Compound  Symmetry  Theory  Result
K₄Pb₉  P2₁/m, #11  HSE06  computed least direct gap 0.49 eV; computed band gap with spin-orbit coupling 0.60 eV; computed least direct gap with spin-orbit coupling 0.60 eV
ZnMnSiO₅  P1̄, #2  r²SCAN+U  Neel temperature 29 K; mean field temperature 39 K; Curie Weiss temperature 12 K; magnon bandwidth 12 meV; fastest magnon speed 2.6 km/s; slowest magnon speed 0.99 km/s
Eu₄NiTi₃O₁₂  P1̄, #2  r²SCAN+U  energy of formation -3.25 eV per atom
hexagonal dysprosium manganite  P6₃cm, #185  r²SCAN+U  electrons per atom (filled shells, Dy 5d) 1.2; band centre from the valence band top (filled shells, Dy 5d) -3.26 eV; electrons per atom (filled shells, Mn 3d) 4.9; band centre from the valence band top (filled shells, Mn 3d) -3.14 eV; electrons per atom (filled shells, O 2p) 5.0; band centre from the valence band top (filled shells, O 2p) -2.67 eV